Computed values

an optimally tuned hybrid with spin-orbit coupling predicts that Zn$_2$MgSe$_3$ (Cc) has a calculated E$_{gap}$ of 3.58 eV.